Simulation summary

As₂GeMgO₈ (#12) by PBEsol -> highest Γ-point phonon frequency of the simulation cell 933.6 cm⁻¹
cobalt(III) phosphate (#12) by r2SCAN+D3(BJ) -> highest Γ-point phonon frequency of the simulation cell 805.5 cm⁻¹